[LAK on r2SCAN geometries] amorphous In-Ga-O with In:Ga = 1:1, O atom (bonded to 2 In and 2 Ga; 3.58 Å from the defect) at an O vacancy (charge +2; the missing O was bonded to 2 In and 1 Ga; nearest metals In at 1.9 Å, In at 2.3 Å, Ga at 2.6 Å, Ga at 3.1 Å and In at 3.2 Å) (remark: such values missed their lab check; a learned potential made the glass): quadrupole coupling C_Q of ¹⁷O = 2.41 MHz
[r²SCAN] a-InGaZnO (In:Ga:Zn = 1:3:6), O atom (bonded to 1 In, 1 Ga and 2 Zn; 3.55 Å from the defect) at interstitial H (charge +1; as a hydroxyl; nearest metals Zn at 2.2 Å, Zn at 2.4 Å, Ga at 2.4 Å, In at 2.7 Å and Zn at 2.8 Å) (remark: such values missed their lab check; a learned potential made the glass; the sign means little, as η is near 1): quadrupole coupling C_Q of ¹⁷O = 4.32 MHz, field-gradient asymmetry η = 0.96
[LAK on r2SCAN geometries] a-InGaZnO (In:Ga:Zn = 2:3:1), O atom (bonded to 2 In and 1 Ga; 3.92 Å from the defect) at interstitial H (charge -1; as a hydroxyl; nearest metals Ga at 2.4 Å, Zn at 2.6 Å, In at 2.8 Å, Ga at 3.0 Å and Ga at 3.1 Å) (remark: such values missed their lab check; a learned potential made the glass; metals trap two of the electrons, and in HSE06 such forms are almost never as stable as charge +1; includes a lasting rearrangement of the glass): quadrupole coupling C_Q of ¹⁷O = 5.57 MHz
[HSE06 on r2SCAN geometries] amorphous In-Zn-O with In:Zn = 2:1, O atom (of a hydroxyl; neighbours In at 2.25 Å (which has 5 O), In at 2.29 Å (6 O), In at 2.32 Å (6 O); H at 0.971 Å; 0.97 Å from the defect) at interstitial H (charge +1; as a hydroxyl; nearest metals Zn at 2.4 Å, In at 2.6 Å, Zn at 2.8 Å, In at 2.9 Å and In at 2.9 Å) (remark: such values missed their lab check; a learned potential made the glass): quadrupole coupling C_Q of ¹⁷O = -5.85 MHz, field-gradient asymmetry η = 0.49
[LAK on r2SCAN geometries] a-InGaZnO (In:Ga:Zn = 1:3:2), O atom (bonded to 2 Ga and 1 Zn; 2.49 Å from the defect) at an O vacancy with one H 3.9 Å away (charge -1; as H on metal; the missing O was bonded to 2 Ga and 1 Zn; the metals nearest to the vacant site are Zn at 1.2 Å, Ga at 1.8 Å, Ga at 2.2 Å, Zn at 3.1 Å and Zn at 3.6 Å) (remark: such values missed their lab check; a learned potential made the glass; metals trap two of the electrons, and in HSE06 such forms are almost never as stable as charge +1; includes a lasting rearrangement of the glass): quadrupole coupling C_Q of ¹⁷O = 5.57 MHz
[LAK on r2SCAN geometries] a-InGaZnO (In:Ga:Zn = 10:1:1), O atom (bonded to 3 In and 1 Ga; 2.71 Å from the defect) at an O vacancy holding two H (charge 0; as two H on metals; the missing O was bonded to 3 In and 1 Ga; nearest metals Ga at 1.8 Å, In at 2.3 Å, In at 2.4 Å, In at 2.5 Å and In at 3.6 Å) (remark: such values missed their lab check; a learned potential made the glass; includes a lasting rearrangement of the glass): quadrupole coupling C_Q of ¹⁷O = -2.54 MHz
[LAK on r2SCAN geometries] a-InGaZnO (In:Ga:Zn = 5:1:3), O atom (bonded to 3 In and 1 Ga at 1.86 to 2.39 Å), pristine, quenched model 6 (remark: such values missed their lab check; a learned potential made the glass): quadrupole coupling C_Q of ¹⁷O = 4.25 MHz
[HSE06 on r2SCAN geometries] amorphous In-Ga-Zn oxide (In:Ga:Zn = 2:1:1), O atom (bonded to 1 In and 2 Ga; 1.94 Å from the defect) at interstitial H (charge -1; as a hydroxyl; nearest metals Zn at 2.6 Å, Ga at 2.7 Å, In at 2.7 Å, In at 2.7 Å and Zn at 3.1 Å) (remark: such values missed their lab check; a learned potential made the glass; it may ionize in a larger cell; metals trap two of the electrons, and in HSE06 such forms are almost never as stable as charge +1): quadrupole coupling C_Q of ¹⁷O = 5.37 MHz
[r²SCAN] amorphous In-Zn oxide (In:Zn = 1:3), O atom (bonded to 2 In and 2 Zn; 3.91 Å from the defect) at an O vacancy holding one H (charge -1; as H on metal; the missing O was bonded to 1 In and 3 Zn; nearest metals Zn at 1.5 Å, Zn at 1.9 Å, In at 2.2 Å, Zn at 2.7 Å and Zn at 2.9 Å) (remark: such values missed their lab check; a learned potential made the glass; it may ionize in a larger cell; metals trap two of the electrons, and in HSE06 such forms are almost never as stable as charge +1): quadrupole coupling C_Q of ¹⁷O = -2.15 MHz, field-gradient asymmetry η = 0.24
[r2SCAN with semicore states] a-InGaZnO (In:Ga:Zn = 2:1:3), O atom (bonded to 3 In at 2.05 to 2.10 Å), pristine, quenched model 7 (remark: such values missed their lab check; a learned potential made the glass): quadrupole coupling C_Q of ¹⁷O = 5.52 MHz
[r²SCAN] a-InGaZnO (In:Ga:Zn = 1:1:2), O atom (neighbours Ga at 1.89 Å (which has 4 O), Zn at 2.01 Å (4 O), Zn at 2.02 Å (4 O), Zn at 2.20 Å (4 O); 2.74 Å from the defect) at an O vacancy holding two H (charge 0; as two H on metals; the missing O was bonded to 1 In, 1 Ga and 2 Zn; nearest metals In at 2.1 Å, Zn at 2.1 Å, Zn at 2.1 Å, Ga at 2.5 Å and Zn at 3.4 Å) (remark: such values missed their lab check; a learned potential made the glass): quadrupole coupling C_Q of ¹⁷O = 1.85 MHz, field-gradient asymmetry η = 0.55
[LAK on r2SCAN geometries] a-InGaZnO (In:Ga:Zn = 4:1:1), O atom (bonded to 3 In and 1 Ga; 3.10 Å from the defect) at an O vacancy holding one H (charge +1; as H on metal; the missing O was bonded to 3 In and 1 Zn; nearest metals In at 2.2 Å, In at 2.3 Å, Zn at 2.5 Å, In at 2.6 Å and Ga at 3.3 Å) (remark: such values missed their lab check; a learned potential made the glass): quadrupole coupling C_Q of ¹⁷O = 2.88 MHz
[HSE06 on r2SCAN geometries] amorphous In-Ga-O with In:Ga = 1:5, O atom (bonded to 1 In and 2 Ga; 3.02 Å from the defect) at an O vacancy holding two H (charge +2; as one H on metal and a hydroxyl; the missing O was bonded to 3 Ga; nearest metals Ga at 1.8 Å, Ga at 2.1 Å, Ga at 2.1 Å, Ga at 3.1 Å and Ga at 3.6 Å) (remark: such values missed their lab check; a learned potential made the glass): quadrupole coupling C_Q of ¹⁷O = 5.57 MHz
[r²SCAN] amorphous In-Ga-Zn oxide (In:Ga:Zn = 3:2:1), O atom (bonded to 2 In and 2 Zn; 3.47 Å from the defect) at interstitial H (charge -1; as H on metal; nearest metals In at 1.8 Å, In at 1.9 Å, Zn at 3.0 Å, In at 3.2 Å and Ga at 3.2 Å) (remark: such values missed their lab check; a learned potential made the glass; usually not the lowest form at this charge; includes a lasting rearrangement of the glass): quadrupole coupling C_Q of ¹⁷O = -3.05 MHz, field-gradient asymmetry η = 0.47
[HSE06 on r2SCAN geometries] non-crystalline In2O3, O atom (bonded to 4 In; 2.63 Å from the defect) at interstitial H (charge -1; as a hydroxyl; nearest metals In at 2.5 Å, In at 2.6 Å, In at 2.8 Å, In at 2.9 Å and In at 3.3 Å) (remark: such values missed their lab check; a learned potential made the glass; it may ionize in a larger cell; metals trap two of the electrons, and in HSE06 such forms are almost never as stable as charge +1): quadrupole coupling C_Q of ¹⁷O = 4.40 MHz
[LAK on r2SCAN geometries] amorphous Ga-Zn-O with Ga:Zn = 5:1, O atom (bonded to 1 Ga and 2 Zn at 1.82 to 1.91 Å), pristine, quenched model 5 (remark: such values missed their lab check; a learned potential made the glass): quadrupole coupling C_Q of ¹⁷O = 4.59 MHz
[r²SCAN] amorphous Ga-Zn-O with Ga:Zn = 1:5, O atom (bonded to 4 Zn; 3.86 Å from the defect) at an O vacancy (charge 0; the missing O was bonded to 4 Zn; nearest metals Zn at 1.5 Å, Zn at 1.8 Å, Zn at 1.9 Å, Zn at 2.5 Å and Zn at 3.3 Å) (remark: such values missed their lab check; a learned potential made the glass): quadrupole coupling C_Q of ¹⁷O = 2.23 MHz, field-gradient asymmetry η = 0.89
[LAK on r2SCAN geometries] amorphous In-Ga-O with In:Ga = 2:1, O atom (bonded to 4 In; 3.99 Å from the defect) at an O vacancy holding one H (charge -1; as H on metal; the missing O was bonded to 2 In and 1 Ga; nearest metals Ga at 1.9 Å, In at 2.1 Å, In at 2.3 Å, In at 3.2 Å and Ga at 3.3 Å) (remark: such values missed their lab check; a learned potential made the glass; metals trap two of the electrons, and in HSE06 such forms are almost never as stable as charge +1): quadrupole coupling C_Q of ¹⁷O = 2.71 MHz
[HSE06 on r2SCAN geometries] non-crystalline Ga2O3, O atom (bonded to 3 Ga; 2.67 Å from the defect) at an O vacancy holding one H (charge +1; as H on metal; the missing O was bonded to 3 Ga; nearest metals Ga at 2.0 Å, Ga at 2.0 Å, Ga at 2.2 Å, Ga at 3.1 Å and Ga at 3.3 Å) (remark: such values missed their lab check; a learned potential made the glass): quadrupole coupling C_Q of ¹⁷O = 4.74 MHz
[HSE06 on r2SCAN geometries] amorphous In-Ga oxide (In:Ga = 3:1), O atom (bonded to 2 In and 1 Ga; 3.35 Å from the defect) at an O vacancy (charge 0; the missing O was bonded to 3 In and 1 Ga; nearest metals In at 1.7 Å, In at 2.0 Å, Ga at 2.4 Å, In at 2.7 Å and In at 3.6 Å) (remark: such values missed their lab check; a learned potential made the glass): quadrupole coupling C_Q of ¹⁷O = 4.80 MHz
[LAK on r2SCAN geometries] amorphous In-Zn oxide (In:Zn = 5:1), O atom (bonded to 2 In and 1 Zn at 1.89 to 2.12 Å), defect-free, quenched sample 4 (remark: such values missed their lab check; a learned potential made the glass): quadrupole coupling C_Q of ¹⁷O = 5.94 MHz
[r²SCAN] amorphous Ga-Zn-O with Ga:Zn = 1:1, O atom (bonded to 1 Ga and 2 Zn; 3.37 Å from the defect) at an O vacancy holding one H (charge +1; as H on metal; the missing O was bonded to 2 Ga and 1 Zn; nearest metals Ga at 1.8 Å, Zn at 2.0 Å, Ga at 2.8 Å, Ga at 3.5 Å and Ga at 3.6 Å) (remark: such values missed their lab check; a learned potential made the glass): quadrupole coupling C_Q of ¹⁷O = -4.84 MHz, field-gradient asymmetry η = 0.29
[HSE06 on r2SCAN geometries] amorphous Ga-Zn-O with Ga:Zn = 2:1, O atom (bonded to 2 Ga and 1 Zn; 2.72 Å from the defect) at interstitial H (charge +1; as a hydroxyl; nearest metals Ga at 2.4 Å, Zn at 2.4 Å, Ga at 2.6 Å, Ga at 3.1 Å and Ga at 3.3 Å) (remark: such values missed their lab check; a learned potential made the glass): quadrupole coupling C_Q of ¹⁷O = 5.56 MHz
[LAK on r2SCAN geometries] amorphous Ga-Zn oxide (Ga:Zn = 1:2), O atom (bonded to 1 Ga and 2 Zn at 1.87 to 1.96 Å), defect-free, quenched sample 5 (remark: such values missed their lab check; a learned potential made the glass): quadrupole coupling C_Q of ¹⁷O = 3.37 MHz